Calculated properties

r2SCAN+rVV10 predicts that Rb₂Ag₂MgCl₆ (space group R3̄m) has an effective mass of electrons of 0.39 m₀.

r²SCAN gives NaMn(SeO₄)₂ (space group C2/m) an effective mass of electrons of 9.90 m₀.

r2SCAN+rVV10 predicts that K2CdTe2 (space group Ibam) has an effective mass of electrons of 0.69 m₀.

r2SCAN+rVV10 gives YPSe3S (space group P-1) an effective mass of electrons of 0.88 m₀.

r²SCAN gives Sm₂O₂(CN₂) (space group P3̄m1) an effective mass of electrons of 0.86 m₀.

r2SCAN+rVV10 gives Cs₂PuS₃ (space group P2₁/m) an effective mass of electrons of 26.00 m₀.

r²SCAN predicts that Na3GaP2 (space group Ibam) has an effective mass of electrons of 0.58 m₀.

r²SCAN gives FrIn(SeO4)2 (space group P-3) an effective mass of electrons of 0.59 m₀.

r²SCAN gives CaPuO₂I (space group P2₁/m) an effective mass of electrons of 5.90 m₀.

r2SCAN+rVV10 predicts that C₁₃H₉ClO₄ (space group P2₁) has an effective mass of electrons of 2.80 m₀.

r2SCAN+rVV10 gives GeSiS₃ (space group P2₁/c) an effective mass of electrons of 0.62 m₀.

r2SCAN+U+rVV10 gives FeTa2F12 (space group P-1) an effective mass of electrons of 12.00 m₀.

r²SCAN predicts that BaMgMnS₃ (space group Cmcm) has an effective mass of electrons of 0.68 m₀.

r2SCAN+U predicts that Zn₃Mn₃O₈ (space group C2/m) has an effective mass of electrons of 0.93 m₀.

r²SCAN predicts that Zr₂Ni₂InBi (space group I4̄2d) has an effective mass of electrons of 0.63 m₀.

r2SCAN+U+rVV10 gives MnInCl₃ (space group C2/m) an effective mass of electrons of 0.99 m₀.